First-principles data

According to PBEsol, NiAsSe (P2_13) (r2SCAN structure) has a ballistic conductance per area (across the (001) plane) of 0.497 ×10¹⁵ S/m², a ballistic conductance per area (across the (110) plane) of 0.453 ×10¹⁵ S/m² and a ballistic conductance per area (across the (111) plane) of 0.461 ×10¹⁵ S/m².